Q: What does r²SCAN give for an In atom (bonded to 6 O at 2.11 to 2.39 Å) in non-crystalline In–Ga–Zn oxide with [In]:[Ga]:[Zn] = 3:1:1 (quenched, defect-free, sample ID 4) (remark: such values missed their lab check, which had only other elements; a learned potential made the glass)?
A: The ¹¹⁵In C_Q is 251 MHz and the quadrupolar asymmetry parameter ηQ is 0.67.

Q: What does r2SCAN+rVV10 give for Ca-doped wurtzite ZnO with Ca on 4.17% of cation sites (fully relaxed Zn46Ca2O48 supercell, one special quasi-random structure)?
A: The ECN of Zn is 4.0, the mean Zn bond length is 1.969 Å, the ECN of Ca is 4.0, the mean Ca bond length is 2.192 Å, the ECN of O is 3.9 and the mean O bond length is 1.973 Å.

Task: estimate the ωB97M-V//r2SCAN+rVV10 result for the reaction Hf* + F* + iPrOH(g) → Hf(OiPr)* + HF(g) at a top Hf atom (originally bonded to 6 F) on HfF4(100) (1.52 nm² cell) (remark: not checked against measurements).
Answer: reaction energy of the ligand's uptake -0.20 eV

Task: estimate the PBEsol on HSE06 geometries result for the point defect N_O in monoclinic gallium sesquioxide (charge +2, spin 1/2, on the O site with 3 Ga at a mean 1.91 Å, about C1 symmetry, nucleus: Ga with 5 O at 1.90 to 2.00 Å, 2.98 Å from the atom with the most spin).
Answer: CQ(⁶⁹Ga) 27.5 MHz and local spin population from Voronoi analysis 0.009 electrons

Task: estimate the scalar-relativistic r2SCAN result for a free pair of neutral strontium and rhodium atoms (lowest-energy state found, with respect to the isolated atoms) (remark: not checked against measurements).
Answer: interatomic potential at 2.2 Å -2.133 eV

Task: estimate the HSE06 on r2SCAN geometries result for an O atom (bonded to 2 Ga and 1 Zn; 3.96 Å from the defect) at interstitial H (charge -1; as a hydroxyl; nearest metals Ga at 2.4 Å, Zn at 2.4 Å, Ga at 2.7 Å, Ga at 2.9 Å and Ga at 2.9 Å) in gallium zinc oxide (amorphous, 2 Ga per 1 Zn) (remark: such values missed their lab check; a learned potential made the glass; metals trap two of the electrons, and in HSE06 such forms are almost never as stable as charge +1; includes a lasting rearrangement of the glass).
Answer: ¹⁷O NMR quadrupolar coupling parameter C_Q 3.78 MHz

Q: What does HSE06-D3(BJ)//r2SCAN+rVV10 with a ωB97M-V cluster correction give for the reaction H* + Cl* → HCl(g) (recombinative desorption) at neighbouring atoms of two dimers in one row (Si-H and Ge-Cl) on H-terminated Si(001)-(2×1) except at the reaction site (2.36 nm² supercell) (remark: not checked against measurements)?
A: The pre-desorption reaction energy (to adsorbed products) is 2.74 eV.

Task: estimate the r2SCAN ΔSCF on r2SCAN+rVV10 geometries result for a C atom (bonded to 2 C, and to 3 Mo of the surface; one of 2 alike) of intact adsorbed 3-hexyne on Mo(110)-(2×1) with 0.5 ML of O in threefold hollow sites (surface coverage 0.89 nm⁻²) (remark: not checked against measurements; a bond of the surface opens).
Answer: core-level C 1s binding-energy shift (relative to C bonded to 2 C in gaseous hexyne, after adding the adsorbate-free surface's work function) -1.14 eV, initial-state part of the C 1s shift (relative to C bonded to 2 C in gaseous hexyne, after adding the adsorbate-free surface's work function) 2.33 eV and final-state (screening) part of the C 1s shift (relative to C bonded to 2 C in gaseous hexyne, after adding the adsorbate-free surface's work function) -3.47 eV

Q: What does TASK give for an O vacancy near the interfaces of Hf0.5Zr0.5O2 over SiO2 on Si(001) (0.9 Å into the amorphous Hf0.5Zr0.5O2 from interface 3, the second interface of SiO2 with Hf0.5Zr0.5O2, at a site bonded to 1 Si + 2 Zr) (remark: one site in one model; one charge is only metastable; the glass itself may hold the carrier; the same calculation in HSE06 missed its lab check)?
A: The thermodynamic transition level ε(+1/0) relative to the Si valence band maximum is -0.51 eV and the thermodynamic transition level ε(0/-1) relative to the Si valence band maximum is 1.14 eV.

Q: What does HSE06 at r2SCAN's lattice give for C on O's site next to interstitial Cu in monoclinic HfO2 (P21/c) (charge 0, at a 4-fold site of O, C1 symmetry, atom: the defect's C, with 1 Cu, 4 Hf and 4 O as neighbours)?
A: The ωE (stiffest axis, all other atoms clamped) is 757 cm⁻¹.

Q: What does RPBE give for Al-Ti divacancy in TiAl2 (Cmmm) (with b the longer of the a and b axes) (remark: the same calculation in r2SCAN missed its lab check on diffusion in compounds; a lower path may exist)?
A: The a-axis diffusion barrier is 1.36 eV, the diffusion activation energy Q along the a axis, defect formation plus migration, stoichiometric composition at 300 °C is 4.09 eV, the diffusion barrier along [100] with the lowest metastable state along the pathway as the energy zero is 0.95 eV, the migration barrier along b is 1.37 eV, the E_f + Em for diffusion along [010], stoichiometric crystal at 300 °C is 4.10 eV and the Em along c is 1.59 eV.

Q: What does RPBE on rescaled rev-vdW-DF2 geometries give for bromine incorporated at one Si lattice site 3.0 Å beneath the NiSi2(111) surface (Si-terminated) (remark: the same calculation in rev-vdW-DF2 missed its lab check on pure metals)?
A: The reaction energy for substituting Br for Si, consuming HBr(g) and yielding ½ H2(g) and Si(s) is 3.62 eV and the energy change on moving the impurity to this site from an equivalent site 4.6 Å below the surface is -0.10 eV.

Q: What does transition-state theory on r2SCAN-D4//PBE0-D3(BJ) give for the gas-phase reaction La(OiPr)3 → La(OH)(OiPr)2 + propene (remark: not checked against measurements)?
A: The log10 k∞ (s⁻¹) at 200 °C is -16.2, the log10 k∞ (s⁻¹) at 300 °C is -11.0 and the log10 k∞ (s⁻¹) at 400 °C is -7.4.

Q: What does optB88-vdW on rev-vdW-DF2 geometries give for an ordered monolayer of the aminosilane C16H21NSi (O-H* + R-SiMe2(NMe2) → O-SiMe2R* + HNMe2, R = biphenyl-4-yl) on α-quartz SiO2(0001) with a surface concentration of geminal silanols of 9.7 × 10¹⁴ cm⁻² (grafting density 3.25 molecules/nm², 2 per simulation cell) (remark: this kind of calculation missed its lab check; such changes were mostly too negative)?
A: The ΔWF upon coating (vacuum-level offset, band bending not included) is -1.58 eV.

Task: estimate the r²SCAN result for a free-standing 1.95 nm thick (001) film of moly disilicide (I4/mmm) (atomic layers: 15, termination: Si on Mo (both surfaces), as-cut outer layer spacing: 1.29 Å).
Answer: relaxed interlayer spacing d_1,2 (layers numbered from the top) 1.220 Å, relaxed interlayer spacing d_2,3 (layers numbered from the top) 1.275 Å and relaxed interlayer spacing d_3,4 (layers numbered from the top) 1.299 Å

Q: What does DD-r2SCAN give for Re on Zr's site in monoclinic ZrO2 (P21/c) (net spin 2 μB at charge -1 and 1 μB at charge -2, in a metastable form at charge -2) (remark: one charge is never the lowest (negative U); a lower electronic state was found; such values missed their lab check)?
A: The vertical optical transition energy for electron ionization at q = -2 is 1.91 eV.